C₂MgZr₃ [P6₃/mmc] by r2SCAN with the coupling to phonons -> linear specific heat coefficient γel (r2SCAN, incl. any SOC correction) 8.30 mJ/(mol K²)